crystal & space group & system & theory & remark & formation energy E$_{f}$ [eV] \\
\hline
La-Pd-Zn compound LaPd$_{2}$Zn & P6$_{3}$/mmc & point defect $\mathrm{V_{Zn}}^{0}$, 32-atom supercell, referenced to the pure elements & MACE-MPA-0 (machine-learned potential) & - & 1.57 \\
sodium selenate (Na$_{2}$SeO$_{4}$) & Fddd & point defect $\mathrm{Na_{i}}^{0}$, 28-atom supercell, referenced to the pure elements & DFT (PBEsol) & doubtful: it includes the strain energy of another functional's geometry & 0.23 \\
Hf$_{4}$S$_{2}$Se$_{3}$Te$_{3}$ & P3m1 & point defect $\mathrm{V_{Hf}}^{0}$ (site 4 of 4), 36-atom supercell, referenced to the pure elements & vdW-DF-cx & doubtful: it includes the strain energy of another functional's geometry & 4.85 \\
CuAl2-type chromium diantimonide & I4/mcm & point defect $\mathrm{V_{Sb}}^{0}$, Cr-rich case, periodic cell with 24 atoms & DFT (r2SCAN) & doubtful: it includes the strain energy of another functional's geometry & 0.28 \\
WMo2Si6 & C222 & neutral Mo vacancy, 36-atom cell, from the pure elements & PET-OMat-S (machine-learned potential) & - & 2.88 \\
scandium gallium nitride ScGaN$_{2}$ & Pmmn & point defect $\mathrm{V_{Ga}}^{0}$, 32-atom supercell, referenced to the pure elements & DFT (r2SCAN) & doubtful: it includes the strain energy of another functional's geometry & 5.87 \\
SnSiGe$_{2}$ & I$\bar{4}$2d & point defect $\mathrm{Si_{Ge}}^{0}$, biaxially strained by -3% in the (001) plane, supercell of 32 atoms, pure-element chemical potentials & PET-MAD-S 1.6+D3(BJ) (machine-learned potential) & - & 0.09 \\
cobalt nickel silicide Co$_{3}$NiSi$_{8}$ & Pm$\bar{3}$m & point defect $\mathrm{Ni_{Si}}^{0}$, 24-atom supercell, referenced to the pure elements & DFT (PBEsol) & - & 1.27 \\
NaH$_{6}$TeO$_{6}$F & R3 & point defect $\mathrm{V_{H}}^{0}$ (site 1 of 2), 30-atom supercell, referenced to the pure elements & DFT (PBE) & - & 3.13 \\
zirconium monotelluride (ZrTe) & P$\bar{6}$m2 & point defect $\mathrm{V_{Zr}}^{0}$, Te-rich case, periodic cell with 36 atoms & PET-MAD-S 1.6 (machine-learned potential) & - & -1.12 \\
scandium indium gallium oxide ScIn$_{2}$GaO$_{6}$ & R3 & point defect $\mathrm{In_{Sc}}^{0}$, 40-atom supercell, referenced to the pure elements & DFT (PBE) & doubtful: it includes the strain energy of another functional's geometry & 4.95 \\
titanium tin oxide TiSn$_{3}$O$_{8}$ & Cmmm & point defect $\mathrm{H_{i}}^{0}$, 24-atom supercell, referenced to the pure elements & DFT (PBEsol) & - & 0.41 \\
GaAl$_{4}$P$_{3}$As$_{2}$ & Cm & point defect $\mathrm{V_{As}}^{0}$ (next to 1 Al and 3 Ga), 30-atom supercell, referenced to the pure elements & PBE+D3 & doubtful: it includes the strain energy of another functional's geometry & 3.11 \\
niobium platinum silicide NbPt$_{2}$Si$_{3}$ & Pmc2$_{1}$ & point defect $\mathrm{Nb_{Pt}}^{0}$ (5-fold site), 24-atom supercell, referenced to the pure elements & PET-OMAD-S (machine-learned potential) & - & 2.07 \\
strontium aluminum silicide SrAl$_{2}$Si$_{2}$ & P$\bar{3}$m1 & point defect $\mathrm{Sr_{i}}^{0}$, 45-atom supercell, referenced to the pure elements & PET-OMAD-S (machine-learned potential) & - & 1.03 \\
tungsten molybdenum selenide WMoSe$_{4}$ & P$\bar{6}$m2 & point defect $\mathrm{W_{Mo}}^{0}$, 24-atom supercell, referenced to the pure elements & vdW-DF-C09 & doubtful: it includes the strain energy of another functional's geometry & 0.47 \\
tin molybdenum sulfide SnMoS$_{4}$ & P$\bar{6}$m2 & point defect $\mathrm{S_{Sn}}^{0}$, biaxially strained by +2.4% in the (0001) plane, supercell of 24 atoms, pure-element chemical potentials & MACE-MPA-0 (machine-learned potential) & doubtful: it includes the strain energy of another functional's geometry & 2.79 \\
WMoSe2Te2 & P3m1 & neutral Mo-on-Te antisite (next to 3 Mo), 24-atom cell, from the pure elements & DFT (PBE) & doubtful: it includes the strain energy of another functional's geometry & 3.97 \\
gallium aluminum oxide GaAlO$_{3}$ & Cm & point defect $\mathrm{V_{O}}^{0}$ (next to 1 Al and 3 Ga), 30-atom supercell, referenced to the pure elements & SevenNet-l3i5 (machine-learned potential) & - & 5.26 \\
Ge$_{5}$C & I$\bar{4}$m2 & point defect $\mathrm{V_{Ge}}^{0}$ (site 1 of 3), Ge-rich case, periodic cell with 30 atoms & SevenNet-l3i5 (machine-learned potential) & - & 0.09 \\
Al$_{5}$InGa$_{2}$P$_{6}$As$_{2}$ & P1 & point defect $\mathrm{Cu_{i}}^{0}$, 32-atom supercell, referenced to the pure elements & rev-vdW-DF2 & doubtful: it includes the strain energy of another functional's geometry & 1.81 \\
PZT 50/50 (Pb$_{2}$ZrTiO$_{6}$) & Pm & point defect $\mathrm{V_{O}}^{0}$ (next to 2 Ti), 30-atom supercell, referenced to the pure elements & MACE-MPA-0 (machine-learned potential) & doubtful: it relaxed to a cell whose proportions differ from the given one's by over 8% & 4.64 \\
cesium lithium iron bromide Cs$_{4}$LiFeBr$_{8}$ & P4/mmm & point defect $\mathrm{V_{Cs}}^{0}$, 28-atom supercell, referenced to the pure elements & MACE-MPA-0 (machine-learned potential) & - & 4.11 \\
SnPbGe$_{2}$Se$_{4}$ & Pm & point defect $\mathrm{Cu_{i}}^{0}$, 32-atom supercell, referenced to the pure elements & optB86b-vdW & doubtful: it includes the strain energy of another functional's geometry & 0.71 \\